Within revPBE, TiAl3-type Pd$_3$V is found to have a theoretical VBM–CBM gap of 0.00 eV.
Al$_{10}$MoW in P312, #149 (+3.38% shear strain between [11-20] and [1-100]) was studied in PBEsol, where its theoretical VBM–CBM gap equals 0.00 eV.